Computed values

Formula & Symmetry & System & Theory & Result \\
\hline
Ge$_{2}$Sr & - & (11$\bar{2}$0)-oriented slab, ≈8 Å thick, Sr → Ca substitution at the outermost Sr sites & DFT-PBE & mean distance to the nearest neighbour 2.781 Å; height between the outermost atoms 6.736 Å; distance from a replaced site to the nearest atom of the rest of the film 3.247 Å \\
Nb3CN2 & C2/m & (100) surface, 14.1 Å film & DFT-PBEsol & mean distance to the nearest neighbour 2.129 Å; distance between the film's outermost nuclei 12.60 Å; shortest distance between two atoms 2.048 Å \\
Al$_{6}$CuPt & P4/mmm, #123 & - & PET-OMat-S (machine-learned potential) & energy of mixing from CuAl3 and PtAl3 in the Pm-3m structure 6.598 meV/atom \\
B$_{4}$C$_{2}$La & Amm2, #38 & neutral vacancy on the C sublattice (V$_{C}$), 28 atoms per supercell, pure elements as reference & DFT-PBE & formation energy -0.1 eV \\